Calculated properties

formula  space group  system  method  remark  result
trigonal MgSnTeO<sub>6</sub>  P312  -  PBEsol+D3(BJ)+U  -  ⟨ε<sub>∞</sub>⟩ 3.715; directionally averaged long-wavelength refractive index 1.927; n<sub>e</sub> − n<sub>o</sub> -0.177
orthorhombic LaGaOSe<sub>2</sub>  Pbcm  -  r2SCAN  -  ⟨ε<sub>∞</sub>⟩ 7.301; directionally averaged long-wavelength refractive index 2.702
monoclinic SrLi<sub>2</sub>GeS<sub>2</sub>Se<sub>2</sub>  C2  biaxially strained by +2% in the (001) plane  r²SCAN+D3(BJ)  -  ⟨ε<sub>∞</sub>⟩ 4.849; directionally averaged long-wavelength refractive index 2.202
tetragonal AgAl<sub>3</sub>As<sub>2</sub>Te<sub>2</sub>  P-4m2  biaxially strained by +0.8% in the (100) plane  PBEsol  doubtful  ⟨ε<sub>∞</sub>⟩ 9.623; directionally averaged long-wavelength refractive index 3.102